| compound | theory | shortest bond from adsorbate C to surface Cu [Å] | longest O-C bond length within the adsorbate [Å] | longest C-C bond length within the adsorbate [Å] | longest C-F bond length within the adsorbate [Å] |
|---|---|---|---|---|---|
| CF2C(O)CCO adsorbed on Cu(111) | rev-vdW-DF2 | 2.00 | 1.21 | 1.54 | 1.41 |